Relaxed structures from a DFT study of a Si vacancy near the interface of SiO2 on relaxed Si0.25Ge0.75(001)

They can include metastable forms and reference structures, such as a clean host or a free molecule. Learned potentials proposed many of the starting structures, and made any amorphous part.

A periodic cell (Ge70H4O72Si65, charge -1, net moment 1 μB), relaxed in HSE06:
211
Lattice="11.2212 0 0 0 11.2212 0 0.0683 0.5976 30.4881" pbc="T T T"
O 10.623 5.538 0.146
O 11.185 0.342 0.357
O 3.598 11.13 0.443
Ge 6.697 1.173 0.496
Ge 1.716 7.423 0.531
O 5.389 9.303 0.459
Si 4.827 4.841 0.728
Si 0.996 1.519 0.843
Si 6.707 6.396 0.768
Si 10.125 10.396 0.81
Si 9.653 4.494 0.928
Si 5.895 8.385 1.728
Si 2.788 0.384 1.823
Ge 5.691 2.935 1.922
Ge 2.938 5.806 1.904
Ge 8.369 0.184 2.023
Ge 0.121 8.656 1.965
Ge 11.057 3.032 2.158
Ge 8.335 5.758 2.36
Ge 4.199 1.604 3.336
Ge 4.324 7.262 3.304
Ge 7.075 9.821 3.328
Ge 1.603 10.031 3.322
Ge 1.479 4.4 3.36
Ge 9.893 7.284 3.441
Ge 9.715 1.577 3.544
Ge 7.028 4.178 3.595
Ge 5.609 11.3 4.696
Ge 0.049 0.118 4.762
Si 2.846 2.991 4.774
Ge 5.586 5.729 4.802
Ge 0.052 5.782 4.796
Si 2.93 8.615 4.753
Si 8.497 8.611 4.842
Si 8.442 2.925 5.006
Ge 1.449 1.573 6.142
Ge 7.085 7.15 6.144
Ge 1.498 7.211 6.145
Ge 7.006 1.472 6.214
Si 4.191 4.345 6.191
Si 9.872 4.368 6.205
Si 4.249 9.956 6.159
Si 9.873 9.97 6.202
Ge 5.647 8.563 7.537
Ge 2.856 11.348 7.549
Ge 5.594 2.937 7.578
Ge 0.032 2.959 7.567
Ge 2.836 5.747 7.587
Ge 8.474 5.748 7.585
Ge 0.047 8.57 7.583
Ge 8.471 11.332 7.614
Ge 4.208 1.532 9.024
Ge 9.847 1.577 9.023
Ge 1.442 4.314 9.009
Ge 7.058 4.325 8.992
Ge 4.253 7.166 8.992
Ge 9.85 7.163 9.024
Ge 1.482 9.941 9.024
Ge 7.061 9.906 9.007
Si 2.841 2.944 10.403
Si 8.466 2.984 10.409
Ge 5.627 5.723 10.412
Ge 11.221 5.683 10.415
Si 2.894 8.544 10.415
Si 8.445 8.547 10.405
Ge 0.029 11.343 10.414
Ge 5.629 11.308 10.411
Ge 7.055 1.57 11.741
Ge 1.496 7.074 11.739
Si 9.808 9.935 11.738
Ge 1.463 1.555 11.809
Si 4.207 4.309 11.764
Si 9.803 4.34 11.841
Ge 7.061 7.149 11.811
Si 4.271 9.889 11.823
Ge 11.215 8.474 13.011
Ge 5.635 2.98 13.14
Ge 8.461 11.377 13.133
Ge 11.215 2.942 13.207
Ge 2.866 5.663 13.229
Ge 2.89 11.31 13.176
Ge 8.422 5.743 13.272
Ge 5.64 8.497 13.284
Ge 1.393 9.82 14.417
Ge 4.296 1.543 14.581
Ge 9.846 1.513 14.645
Ge 9.896 7.204 14.636
Ge 7.169 9.941 14.622
Ge 1.44 4.242 14.689
Ge 6.923 4.377 14.678
Ge 4.279 6.982 14.726
Si 8.387 2.95 15.939
Si 2.735 8.444 15.868
Si 9.105 9.139 15.909
Ge 11.01 10.932 15.916
Si 2.715 2.658 16.032
Ge 5.734 11.341 16.017
Ge 11.254 5.744 16.087
Ge 5.733 5.79 16.334
Ge 3.738 10.252 16.999
Si 1.841 0.588 17.138
Si 4.211 4.116 17.186
Si 0.969 7.638 17.232
Si 7.221 1.52 17.382
Ge 9.745 4.309 17.405
H 10.668 3.306 18.12
Si 8.346 8.708 18.091
O 8.433 0.818 18.293
O 3.356 4.956 18.379
O 8.319 7.119 18.396
Si 5.455 2.588 18.479
H 3.94 9.867 18.465
O 6.842 9.211 18.596
O 1.821 0.667 18.808
O 4.374 1.422 18.937
O 0.971 7.607 18.895
O 9.329 9.648 19.045
Si 8.87 5.768 19.106
O 0.983 5.101 19.532
Si 2.474 4.522 19.647
Si 8.881 11.138 19.557
Si 2.938 1.465 19.672
O 2.353 2.947 19.787
O 5.852 3.343 19.872
Si 0.418 6.536 19.989
O 7.859 5.022 20.132
O 10.05 6.361 20.055
Si 6.63 9.598 20.159
O 10.071 0.619 20.422
O 7.535 10.916 20.468
O 5.088 9.85 20.585
Si 6.543 4.416 20.829
O 3.046 5.085 21.042
O 5.556 5.652 21.116
O 7.167 8.368 21.096
O 3.176 0.944 21.173
O 3.843 7.614 21.226
O 0.891 6.912 21.489
Si 4.118 6.085 21.663
Si 4.317 9.052 21.775
Si 10.568 11.527 21.94
O 6.835 3.62 22.211
O 10.039 10.032 22.197
O 3.027 9.846 22.309
O 0.931 11.539 22.254
Si 2.532 11.389 22.413
Si 6.908 8.206 22.685
O 9.869 1.344 22.954
Si 0.428 6.758 23.021
O 5.424 8.821 22.965
O 7.014 6.667 23.141
O 4.023 5.978 23.273
O 10.402 7.724 23.29
O 11.037 5.31 23.415
Si 9.639 9.11 23.441
O 8.034 8.999 23.517
Si 6.516 3.17 23.726
O 3.09 0.723 23.826
O 5.181 2.287 23.936
O 1.711 7.058 23.971
O 7.694 2.189 24.206
Si 9.269 1.939 24.322
Si 3.084 6.399 24.52
O 6.428 4.534 24.611
Si 7.164 5.979 24.596
O 9.976 3.33 24.654
Si 10.148 4.916 24.709
Si 4.116 1.464 24.834
O 8.737 5.7 24.832
O 10.128 9.719 24.819
O 2.776 5.077 25.38
O 3.881 7.45 25.454
O 9.507 0.935 25.561
O 3.261 2.528 25.686
O 6.503 7.026 25.66
O 4.804 11.67 25.919
O 10.98 5.264 26.041
Si 10.258 10.799 25.966
O 0.623 11.04 26.152
Si 3.26 3.953 26.417
Si 5.18 7.65 26.401
O 5.235 9.225 26.8
O 4.702 4.293 27.052
Si 4.536 10.65 27.172
O 9.631 10.178 27.32
O 2.928 10.506 27.314
Si 1.464 11.121 27.526
Si 10.771 5.131 27.624
O 2.269 3.893 27.668
O 5.043 6.798 27.773
O 1.449 1.438 27.96
O 9.274 5.625 27.999
O 11.007 3.598 28.138
Si 5.277 5.252 28.21
O 6.835 4.832 28.335
O 0.633 6.122 28.317
Si 1.246 2.946 28.451
O 0.683 10.236 28.635
O 5.053 11.181 28.636
Si 10.354 9.741 28.694
O 10.393 8.161 28.956
Si 8.101 5.473 29.096
O 4.558 5.05 29.641
Si 0.23 7.078 29.565
H 7.449 2.324 29.736
O 7.565 6.864 29.775
O 9.549 10.444 29.898
O 1.568 2.963 30.024
O 8.682 4.498 30.272
Si 5.116 11.342 30.278
H 2.782 9.033 30.461

A periodic cell (Ge70H4O72Si65, charge -2), relaxed in HSE06:
211
Lattice="11.2212 0 0 0 11.2212 0 0.0683 0.5976 30.4881" pbc="T T T"
O 10.609 5.543 0.149
O 11.169 0.338 0.357
O 3.588 11.129 0.437
Ge 6.692 1.168 0.507
Ge 1.709 7.421 0.546
O 5.376 9.296 0.461
Si 4.821 4.836 0.727
Si 0.983 1.516 0.836
Si 6.699 6.392 0.77
Si 10.117 10.39 0.826
Si 9.645 4.491 0.932
Si 5.883 8.379 1.733
Si 2.776 0.382 1.819
Ge 5.681 2.931 1.927
Ge 2.931 5.797 1.91
Ge 8.359 0.176 2.038
Ge 0.113 8.652 1.98
Ge 11.049 3.028 2.159
Ge 8.324 5.751 2.363
Ge 4.186 1.598 3.338
Ge 4.316 7.256 3.31
Ge 7.058 9.811 3.336
Ge 1.596 10.032 3.329
Ge 1.469 4.394 3.367
Ge 9.882 7.276 3.45
Ge 9.708 1.573 3.551
Ge 7.017 4.173 3.603
Ge 5.594 11.295 4.704
Ge 0.039 0.113 4.772
Si 2.835 2.983 4.78
Ge 5.576 5.723 4.812
Ge 0.04 5.773 4.805
Si 2.918 8.61 4.758
Si 8.481 8.601 4.848
Si 8.43 2.917 5.014
Ge 6.993 1.465 6.224
Ge 1.44 1.567 6.155
Si 4.177 4.338 6.197
Si 9.859 4.358 6.217
Ge 7.077 7.136 6.158
Ge 1.482 7.208 6.151
Si 4.236 9.949 6.167
Si 9.852 9.965 6.204
Ge 5.643 8.559 7.542
Ge 5.579 2.931 7.59
Ge 0.021 2.952 7.582
Ge 2.823 5.744 7.593
Ge 8.458 5.726 7.605
Ge 11.236 8.559 7.584
Ge 2.84 11.337 7.563
Ge 8.46 11.328 7.626
Ge 4.198 1.523 9.037
Ge 9.835 1.573 9.042
Ge 1.429 4.315 9.019
Ge 7.046 4.298 9.023
Ge 4.25 7.159 8.992
Ge 9.825 7.152 9.04
Ge 1.442 9.928 9.02
Ge 7.053 9.899 9.021
Si 2.826 2.941 10.409
Ge 5.621 5.718 10.426
Ge 11.205 5.678 10.431
Si 2.87 8.538 10.386
Si 8.42 8.531 10.429
Ge 5.626 11.307 10.424
Ge 11.222 11.326 10.433
Si 8.451 2.954 10.454
Ge 1.505 7.065 11.731
Ge 7.081 1.502 11.809
Ge 1.436 1.557 11.809
Si 4.206 4.295 11.77
Si 4.226 9.886 11.783
Si 9.775 9.923 11.766
Si 9.783 4.348 11.872
Ge 6.998 7.175 11.85
Ge 11.247 8.491 12.991
Ge 5.652 2.97 13.14
Ge 2.908 11.341 13.147
Ge 11.177 2.912 13.23
Ge 2.852 5.636 13.235
Ge 8.402 5.781 13.301
Ge 5.561 8.559 13.291
Ge 8.355 11.196 13.264
Ge 1.424 9.865 14.388
Ge 4.341 1.522 14.588
Ge 9.783 1.458 14.636
Ge 9.992 7.185 14.62
Ge 1.458 4.176 14.688
Ge 6.922 4.379 14.693
Ge 4.215 7.006 14.72
Ge 7.214 9.603 14.819
Si 2.649 8.445 15.886
Ge 11.127 11.043 15.931
Si 2.779 2.655 16.03
Si 8.371 2.924 15.954
Ge 5.767 11.241 15.952
Ge 0.093 5.682 16.071
Ge 5.732 5.841 16.309
Si 9.999 8.884 16.376
Ge 3.75 10.236 16.982
Si 1.914 0.613 17.123
Si 4.263 4.131 17.178
Si 0.764 7.706 17.199
Si 7.211 1.452 17.361
Ge 9.751 4.294 17.386
H 10.649 3.292 18.139
Si 8.499 8.702 18.17
O 8.438 0.791 18.304
O 3.428 4.941 18.41
Si 5.48 2.567 18.456
O 8.321 7.118 18.485
H 3.935 9.847 18.451
O 6.961 9.25 18.555
O 1.826 0.68 18.801
O 4.363 1.438 18.916
O 0.856 7.663 18.878
Si 8.882 5.734 19.115
O 9.377 9.667 19.212
O 1.032 5.151 19.493
Si 2.499 4.531 19.644
Si 8.877 11.172 19.608
Si 2.936 1.484 19.659
O 2.335 2.959 19.795
O 5.866 3.296 19.875
Si 0.411 6.556 19.967
O 7.871 4.975 20.136
O 10.059 6.284 20.098
Si 6.66 9.604 20.112
O 10.044 0.7 20.475
O 5.102 9.817 20.512
O 7.511 10.942 20.495
Si 6.551 4.377 20.82
O 3.045 5.072 21.065
O 5.565 5.615 21.111
O 7.178 8.365 21.057
O 3.198 0.969 21.164
O 3.861 7.595 21.212
O 0.896 6.94 21.47
Si 4.134 6.068 21.658
Si 4.332 9.048 21.719
Si 10.586 11.567 21.963
O 6.848 3.598 22.217
O 10.058 10.07 22.215
O 3.045 9.852 22.254
O 0.955 11.559 22.25
Si 2.558 11.394 22.388
Si 6.913 8.21 22.641
O 5.434 8.84 22.92
O 9.92 1.365 23.018
Si 0.444 6.783 23
O 7.002 6.676 23.121
O 4.052 5.979 23.274
O 10.442 7.768 23.312
O 11.038 5.34 23.405
Si 9.64 9.134 23.436
O 8.039 8.994 23.478
Si 6.537 3.169 23.734
O 3.121 0.703 23.813
O 5.205 2.283 23.954
O 1.733 7.059 23.95
O 7.717 2.199 24.236
Si 9.295 1.97 24.366
Si 3.099 6.399 24.507
O 6.446 4.542 24.608
Si 7.164 5.997 24.577
O 9.982 3.375 24.682
Si 10.154 4.962 24.705
Si 4.128 1.456 24.83
O 8.74 5.742 24.816
O 10.052 9.757 24.834
O 2.787 5.078 25.372
O 3.882 7.453 25.45
O 9.541 0.986 25.621
O 6.504 7.038 25.648
O 3.261 2.524 25.67
O 4.805 11.668 25.929
O 10.982 5.324 26.038
Si 10.249 10.815 25.986
O 0.626 10.995 26.151
Si 3.263 3.948 26.406
Si 5.181 7.651 26.396
O 5.234 9.223 26.806
O 4.704 4.282 27.048
Si 4.537 10.649 27.18
O 9.626 10.195 27.343
O 2.929 10.504 27.326
Si 1.46 11.111 27.526
Si 10.77 5.15 27.617
O 2.269 3.885 27.654
O 5.046 6.79 27.762
O 1.428 1.438 27.927
O 9.271 5.633 27.997
O 11.002 3.607 28.103
Si 5.278 5.245 28.205
O 6.836 4.828 28.33
O 0.636 6.119 28.331
Si 1.234 2.945 28.43
O 0.682 10.244 28.649
O 5.057 11.18 28.641
Si 10.353 9.744 28.709
O 10.398 8.161 28.949
Si 8.1 5.473 29.095
O 4.557 5.046 29.635
Si 0.228 7.08 29.575
H 7.441 2.311 29.741
O 7.558 6.86 29.774
O 9.542 10.431 29.915
O 1.544 2.951 30.004
O 8.682 4.495 30.265
Si 5.111 11.339 30.287
H 2.774 9.029 30.466

A periodic cell (Ge70H4O72Si65, charge -2), relaxed in HSE06:
211
Lattice="11.2212 0 0 0 11.2212 0 0.0683 0.5976 30.4881" pbc="T T T"
O 10.62 5.535 0.146
O 11.184 0.342 0.354
O 3.595 11.128 0.439
Ge 6.696 1.17 0.497
Ge 1.716 7.421 0.539
O 5.387 9.299 0.454
Si 4.828 4.839 0.731
Si 0.997 1.517 0.844
Si 6.707 6.396 0.772
Si 10.127 10.396 0.816
Si 9.652 4.492 0.933
Si 5.893 8.384 1.73
Si 2.788 0.381 1.824
Ge 5.691 2.933 1.925
Ge 2.939 5.802 1.909
Ge 8.369 0.183 2.027
Ge 0.121 8.656 1.972
Ge 11.057 3.03 2.159
Ge 8.334 5.757 2.363
Ge 4.198 1.601 3.338
Ge 4.326 7.262 3.306
Ge 7.072 9.819 3.33
Ge 1.604 10.031 3.326
Ge 1.478 4.398 3.364
Ge 9.893 7.282 3.447
Ge 9.716 1.576 3.548
Ge 7.027 4.176 3.6
Ge 5.609 11.3 4.701
Ge 0.05 0.118 4.767
Si 2.846 2.989 4.777
Ge 5.587 5.728 4.808
Ge 0.053 5.781 4.801
Si 2.93 8.613 4.756
Si 8.495 8.61 4.845
Si 8.442 2.923 5.011
Ge 1.451 1.572 6.148
Ge 1.499 7.211 6.15
Ge 7.007 1.471 6.22
Si 4.19 4.343 6.194
Si 9.872 4.367 6.21
Ge 7.086 7.147 6.151
Si 4.249 9.954 6.162
Si 9.872 9.969 6.204
Ge 5.648 8.562 7.541
Ge 5.594 2.936 7.585
Ge 0.033 2.959 7.573
Ge 2.837 5.745 7.593
Ge 8.476 5.746 7.593
Ge 0.045 8.571 7.584
Ge 2.856 11.345 7.555
Ge 8.472 11.331 7.62
Ge 4.209 1.529 9.031
Ge 9.848 1.577 9.03
Ge 1.442 4.314 9.016
Ge 7.059 4.322 9.001
Ge 4.255 7.165 8.998
Ge 9.852 7.165 9.029
Ge 1.478 9.938 9.028
Ge 7.06 9.903 9.014
Si 2.84 2.941 10.409
Si 8.467 2.98 10.418
Ge 5.63 5.724 10.421
Ge 11.225 5.688 10.421
Si 2.891 8.541 10.418
Si 8.444 8.546 10.412
Ge 0.03 11.345 10.423
Ge 5.629 11.305 10.42
Si 9.804 9.94 11.744
Ge 1.461 1.557 11.821
Ge 7.064 1.558 11.753
Si 4.207 4.308 11.767
Si 9.806 4.343 11.844
Ge 1.504 7.07 11.752
Ge 7.058 7.155 11.823
Si 4.265 9.885 11.827
Ge 11.216 8.479 13.008
Ge 5.636 2.974 13.14
Ge 11.216 2.953 13.217
Ge 2.875 5.653 13.246
Ge 2.883 11.302 13.184
Ge 8.456 11.365 13.161
Ge 8.433 5.753 13.275
Ge 5.632 8.501 13.297
Ge 1.409 9.793 14.43
Ge 4.3 1.533 14.584
Ge 9.928 7.192 14.64
Ge 9.859 1.512 14.656
Ge 1.429 4.254 14.715
Ge 6.933 4.373 14.67
Ge 4.262 7 14.744
Ge 7.183 9.906 14.656
Si 8.402 2.958 15.937
Si 2.65 8.364 15.921
Si 9.174 9.123 15.935
Ge 11.017 10.907 15.922
Si 2.709 2.646 16.023
Ge 5.726 11.318 16.016
Ge 0.121 5.837 16.138
Ge 5.736 5.787 16.313
Ge 3.717 10.2 16.97
Si 1.842 0.562 17.128
Si 4.22 4.107 17.165
Si 0.707 7.92 17.291
Si 7.224 1.518 17.369
Ge 9.778 4.347 17.366
H 10.675 3.328 18.098
Si 8.392 8.709 18.101
O 8.432 0.823 18.3
O 3.391 4.942 18.379
O 8.327 7.126 18.435
H 3.935 9.87 18.45
Si 5.46 2.585 18.463
O 6.874 9.221 18.588
O 1.823 0.661 18.803
O 4.373 1.429 18.933
O 0.934 7.678 18.955
Si 8.89 5.759 19.102
O 9.343 9.66 19.08
O 1.007 5.134 19.509
Si 2.482 4.527 19.628
Si 8.88 11.149 19.563
Si 2.933 1.473 19.655
O 2.336 2.951 19.776
O 5.84 3.345 19.865
Si 0.421 6.557 19.986
O 7.865 5.01 20.124
O 10.057 6.327 20.085
Si 6.642 9.6 20.145
O 10.064 0.635 20.439
O 7.534 10.922 20.48
O 5.098 9.844 20.572
Si 6.546 4.412 20.812
O 3.058 5.069 21.036
O 5.567 5.651 21.127
O 7.172 8.37 21.091
O 3.174 0.958 21.164
O 3.846 7.609 21.22
O 0.899 6.889 21.506
Si 4.119 6.078 21.652
Si 4.321 9.049 21.756
Si 10.572 11.532 21.945
O 6.837 3.614 22.202
O 10.048 10.037 22.216
O 3.034 9.849 22.292
O 0.936 11.541 22.258
Si 2.539 11.391 22.396
Si 6.908 8.208 22.674
O 9.884 1.347 22.972
Si 0.42 6.745 23.023
O 5.422 8.819 22.957
O 7.018 6.671 23.143
O 4.014 5.98 23.267
O 10.395 7.715 23.296
O 11.025 5.298 23.426
Si 9.636 9.104 23.443
O 8.031 9.001 23.514
Si 6.517 3.168 23.712
O 3.096 0.716 23.818
O 5.184 2.283 23.934
O 1.694 7.045 23.99
O 7.694 2.191 24.204
Si 9.267 1.936 24.332
Si 3.078 6.393 24.514
O 6.422 4.532 24.602
Si 7.159 5.977 24.593
O 9.971 3.324 24.688
Si 10.141 4.912 24.721
Si 4.119 1.456 24.825
O 8.729 5.694 24.845
O 10.112 9.7 24.834
O 2.785 5.067 25.378
O 3.873 7.444 25.454
O 9.492 0.924 25.568
O 3.266 2.517 25.687
O 6.496 7.019 25.662
O 4.806 11.662 25.914
O 10.978 5.271 26.049
Si 10.247 10.789 25.97
O 0.613 11.033 26.151
Si 3.265 3.943 26.414
Si 5.172 7.643 26.398
O 5.228 9.217 26.801
O 4.705 4.281 27.056
Si 4.533 10.646 27.168
O 9.626 10.176 27.33
O 2.924 10.507 27.308
Si 1.458 11.118 27.522
Si 10.772 5.134 27.63
O 2.269 3.886 27.662
O 5.035 6.791 27.771
O 1.44 1.436 27.953
O 9.274 5.626 28.005
O 11.006 3.599 28.142
Si 5.276 5.247 28.211
O 6.835 4.832 28.336
O 0.636 6.121 28.324
Si 1.246 2.944 28.45
O 0.683 10.234 28.635
O 5.049 11.178 28.633
Si 10.354 9.739 28.701
O 10.395 8.159 28.958
Si 8.1 5.473 29.1
O 4.558 5.045 29.642
Si 0.232 7.078 29.572
H 7.444 2.318 29.732
O 7.564 6.864 29.776
O 9.55 10.442 29.904
O 1.572 2.957 30.021
O 8.68 4.497 30.274
Si 5.114 11.339 30.277
H 2.778 9.029 30.456

A periodic cell (Ge70H4O72Si65, charge -3, net moment 1 μB), relaxed in HSE06:
211
Lattice="11.2212 0 0 0 11.2212 0 0.0683 0.5976 30.4881" pbc="T T T"
O 10.557 5.556 0.076
O 11.14 0.314 0.338
O 5.381 9.284 0.438
O 3.585 11.115 0.427
Ge 6.683 1.17 0.499
Ge 1.673 7.412 0.495
Si 4.807 4.822 0.723
Si 6.688 6.378 0.734
Si 0.977 1.478 0.802
Si 10.094 10.37 0.831
Si 9.636 4.491 0.896
Si 5.889 8.37 1.715
Si 2.77 0.373 1.81
Ge 5.677 2.934 1.933
Ge 2.919 5.811 1.884
Ge 8.351 0.185 2.035
Ge 0.106 8.645 1.97
Ge 11.066 3.037 2.102
Ge 8.319 5.753 2.327
Ge 4.172 1.604 3.328
Ge 1.463 4.408 3.345
Ge 4.312 7.272 3.287
Ge 7.048 9.817 3.324
Ge 1.594 10.035 3.317
Ge 9.866 7.276 3.434
Ge 9.72 1.6 3.521
Ge 7.02 4.192 3.596
Ge 5.594 0.093 4.694
Ge 0.047 0.142 4.755
Si 2.836 3.01 4.766
Ge 0.037 5.79 4.789
Ge 5.582 5.755 4.801
Si 2.924 8.63 4.75
Si 8.48 8.618 4.835
Si 8.447 2.943 4.998
Ge 1.48 7.234 6.133
Ge 7.002 1.492 6.204
Ge 1.444 1.604 6.151
Si 4.182 4.371 6.181
Si 9.867 4.386 6.217
Ge 7.072 7.176 6.165
Si 4.238 9.98 6.163
Si 9.859 9.99 6.178
Ge 2.855 0.163 7.562
Ge 0.035 2.992 7.596
Ge 5.603 2.978 7.569
Ge 2.832 5.785 7.576
Ge 8.471 5.77 7.603
Ge 0.025 8.601 7.569
Ge 5.637 8.609 7.561
Ge 8.471 11.355 7.604
Ge 4.215 1.59 9.029
Ge 9.836 1.602 9.033
Ge 1.448 4.376 9.029
Ge 7.046 4.356 9.019
Ge 4.235 7.202 8.999
Ge 9.832 7.218 9.036
Ge 7.071 9.949 9.03
Ge 1.448 9.985 9.013
Si 2.862 3.012 10.425
Si 8.507 3.049 10.434
Ge 11.209 5.746 10.435
Ge 5.671 5.831 10.431
Si 8.384 8.537 10.449
Si 2.853 8.594 10.398
Ge 5.662 11.398 10.426
Ge 11.234 11.372 10.444
Si 9.812 9.908 11.746
Ge 1.46 1.621 11.806
Ge 7.1 1.653 11.803
Si 4.264 4.383 11.766
Ge 1.433 7.189 11.78
Si 4.252 9.958 11.75
Si 9.732 4.504 11.885
Ge 7.288 6.932 11.967
Ge 5.646 8.495 13.107
Ge 11.199 3.06 13.199
Ge 5.784 3.192 13.213
Ge 2.838 5.719 13.183
Ge 11.05 8.412 13.174
Ge 2.924 11.387 13.174
Ge 8.492 11.358 13.155
Ge 9.498 6.625 14.232
Ge 1.353 9.905 14.338
Ge 4.41 1.671 14.524
Ge 7.289 4.756 14.525
Ge 7.074 9.893 14.521
Ge 9.827 1.61 14.621
Ge 4.165 7.189 14.616
Ge 1.445 4.349 14.713
Ge 8.522 8.381 15.806
Si 8.387 3.049 15.929
Si 2.636 8.573 15.863
Ge 0.083 11.317 15.886
Ge 5.768 11.37 15.941
Si 2.904 2.869 15.994
Ge 11.147 5.822 16.015
Ge 5.591 5.87 16.092
Si 2.042 0.854 17.049
Si 10.318 9.459 17.019
Ge 3.76 10.362 16.954
Si 0.808 7.777 17.186
Si 7.231 1.553 17.286
Si 4.262 4.298 17.336
Ge 9.918 4.171 17.429
Si 7.026 7.353 17.395
H 10.901 3.144 18.019
O 8.389 0.904 18.306
O 7.726 6.281 18.41
H 3.957 10.019 18.435
Si 5.545 2.665 18.461
O 3.298 5.023 18.519
O 6.479 8.525 18.456
O 9.879 9.919 18.567
O 1.857 0.825 18.727
O 4.37 1.604 18.933
O 1.005 7.646 18.863
Si 8.884 5.461 19.166
Si 9.017 11.048 19.316
Si 2.94 1.564 19.662
O 0.897 5.169 19.695
Si 2.389 4.584 19.766
O 9.939 6.55 19.791
O 2.297 3.007 19.932
O 6.178 3.159 19.888
Si 0.317 6.661 19.93
Si 6.672 9.14 19.924
O 7.747 10.333 20.042
O 9.993 0.557 20.43
O 8.16 4.777 20.477
O 5.241 9.69 20.502
Si 6.714 4.233 20.928
O 7.147 7.993 20.996
O 3.209 0.921 21.118
O 5.606 5.409 21.052
O 2.996 5.115 21.168
O 3.998 7.5 21.268
O 0.662 7.134 21.452
Si 4.241 5.96 21.683
Si 4.448 8.98 21.721
Si 10.584 11.44 21.895
O 3.153 9.801 22.216
O 10.086 9.934 22.173
O 0.969 11.43 22.166
O 6.856 3.471 22.347
Si 2.579 11.319 22.329
Si 6.945 7.983 22.591
O 5.552 8.772 22.922
O 9.939 1.224 22.99
Si 0.507 6.876 23.023
O 6.913 6.473 23.153
O 4.233 5.826 23.303
O 11.026 5.46 23.368
O 8.156 8.669 23.368
Si 9.679 9.116 23.481
O 10.752 7.957 23.703
O 3.109 0.649 23.768
O 1.923 6.967 23.788
Si 6.589 3.032 23.858
O 5.226 2.192 24.036
Si 9.357 1.933 24.31
O 7.749 2.003 24.309
O 9.9 3.428 24.363
Si 3.212 6.29 24.462
Si 10.148 4.978 24.63
Si 7.174 5.898 24.638
Si 4.098 1.362 24.831
O 6.57 4.394 24.76
O 8.771 5.798 24.828
O 9.686 10.02 24.786
O 2.817 4.996 25.333
O 3.924 7.373 25.427
O 9.814 1.186 25.674
O 3.227 2.43 25.665
O 6.519 6.955 25.695
O 4.76 11.558 25.919
O 10.974 5.155 26
Si 10.235 10.884 25.985
O 0.627 10.762 26.098
Si 3.239 3.862 26.388
Si 5.187 7.574 26.416
O 5.222 9.143 26.841
O 4.665 4.183 27.069
Si 4.518 10.572 27.198
O 9.596 10.297 27.35
O 2.911 10.426 27.352
Si 1.431 11.021 27.484
O 2.197 3.824 27.594
Si 10.733 5.08 27.587
O 1.331 1.375 27.774
O 5.003 6.703 27.766
O 9.23 5.574 27.941
O 10.953 3.554 28.124
Si 5.244 5.16 28.214
O 6.807 4.764 28.323
O 0.585 6.091 28.265
Si 1.183 2.858 28.371
O 5.046 11.15 28.631
Si 10.314 9.751 28.694
O 0.65 10.23 28.655
O 10.362 8.154 28.844
Si 8.075 5.432 29.066
Si 0.188 7.077 29.501
O 4.528 4.974 29.644
H 7.424 2.302 29.723
O 7.534 6.828 29.725
O 1.565 2.821 29.925
O 9.51 10.386 29.928
O 8.67 4.472 30.241
Si 5.109 11.33 30.281
H 2.735 9.017 30.402
